Crystal  Symmetry  System  Theory  Result
tetragonal Co₂MnB  I4̄  -  DFT (r2SCAN)  density 7.78 g/cm³; ΔE vs. competing phases 128 meV per atom; cohesive energy per atom 4.87 eV per atom; total DOS at the Fermi energy 0.30 per eV per atom
tetragonal OsLaAs  P4/nmm  treated as non-magnetic  DFT (PBE)  E_form -0.6 eV per atom
trigonal LiLaS₂O₈  P3̄m1  -  DFT (r2SCAN)  density 3.64 g/cm³; ΔE vs. competing phases 12 meV per atom; cohesive energy per atom 5.06 eV per atom
rhombohedral CoTl₃F₆  R3̄m  -  r²SCAN+U  maximum magnetic moment on an individual atom 3.13 μ_B; saturation magnetic polarisation J_s 0.00 T
Os6ZnB3  P-6m2  -  DFT (PBE)  density 17.13 g/cm³; cohesive energy per atom 7.13 eV per atom; total DOS at the Fermi energy 0.33 per eV per atom
hexagonal TiRbI₃  P6₃/mmc  -  r²SCAN+rVV10  calculated direct gap E_g^dir 0.85 eV
monoclinic LuCsSiS₄  P2₁/c  -  HSEsol  average volume per atom 26 Å^3/atom
tetragonal Li₃MnCN₃  P4/nmm  -  r²SCAN+rVV10  E_form -0.7 eV per atom
monoclinic NbRhO₄  C2/m  treated as non-magnetic  DFT (r2SCAN)  E_form -2.0 eV per atom
orthorhombic Pa₂O₄S  Cmmm  -  DFT (r2SCAN)  density 7.40 g/cm³; ΔE vs. competing phases -29 meV per atom; cohesive energy per atom 7.33 eV per atom
Rb2AlF5  P4/mmm  -  r²SCAN+rVV10  E_form -3.6 eV per atom
cubic YTlCs₂I₆  Fm3̄m  -  DFT (r2SCAN)  E_form -1.5 eV per atom
monoclinic AlLuLa₂O₆  C2/m  -  DFT (r2SCAN)  ε_elec from r2SCAN 4.45
tetragonal WPb₂O₅  P4mm  -  r²SCAN+rVV10  E_form -1.8 eV per atom
Li2MnO2  P-3m1  -  DFT (r2SCAN)  density 3.69 g/cm³; ΔE vs. competing phases 39 meV per atom; cohesive energy per atom 4.34 eV per atom
CrICl  C2/c  -  r²SCAN+U  E_form -1.0 eV per atom